Simulation summary

orthorhombic WTi₃Si₄ [Pmm2]; LAK; calculated energy gap: 0.00 eV
HfZr2TiSe8 [P-42m]; DFT-PBE; min. optical phonon freq. at Γ (imag. as negative): -45.68 cm⁻¹
MoS₂, atomically thin sheet, -1.6% biaxial strain in its plane; DFT (r2SCAN); energy difference ΔE with respect to the unstrained lattice: 9.060 meV/atom; mean normal membrane stress (tension positive): -2.998 N/m
monoclinic Pb₃Cd₂Se₅ [C2/m], +2% biaxial strain in the (001) plane, other dimensions held; WC; calculated minimum direct band gap: 1.245 eV